Simulation summary

transition-state theory on PBEsol with r2SCAN+rVV10's prefactor gives a single Ge atom adsorbed on Mo(211) (remark: the same calculation in r2SCAN+rVV10 missed its lab check on barriers) an adatom hop rate per path along the second-easiest diffusion direction at 25 °C of 1.3e-17 s⁻¹, an adatom hop rate per path along the second-easiest diffusion direction at 100 °C of 1e-11 s⁻¹, an adatom hop rate per path along the second-easiest diffusion direction at 250 °C of 5.5e-05 s⁻¹ and an adatom hop rate per path along the second-easiest diffusion direction at 400 °C of 0.29 s⁻¹.
transition-state theory on RPBE with r2SCAN+rVV10's prefactor gives Bi/NiAl(110) (single adatom, bare surface) (remark: the same calculation in r2SCAN+rVV10 missed its lab check on barriers) an adatom hop rate per path along the second-easiest diffusion direction at 25 °C of 11000 s⁻¹, an adatom hop rate per path along the second-easiest diffusion direction at 100 °C of 460000 s⁻¹, an adatom hop rate per path along the second-easiest diffusion direction at 250 °C of 3.2e+07 s⁻¹ and an adatom hop rate per path along the second-easiest diffusion direction at 400 °C of 3.3e+08 s⁻¹.
transition-state theory on PBEsol predicts that a single Ir atom adsorbed on Al(110) (remark: the same calculation in r2SCAN+rVV10 missed its lab check on barriers; the adatom is metastable, as it's lower once it enters or rearranges the surface; the prefactor is assumed, and may be tenfold off) has an adatom hop rate per path along the second-easiest diffusion direction at 25 °C of 1.1e-23 s⁻¹, an adatom hop rate per path along the second-easiest diffusion direction at 100 °C of 2.2e-16 s⁻¹, an adatom hop rate per path along the second-easiest diffusion direction at 250 °C of 4.7e-08 s⁻¹ and an adatom hop rate per path along the second-easiest diffusion direction at 400 °C of 0.0021 s⁻¹.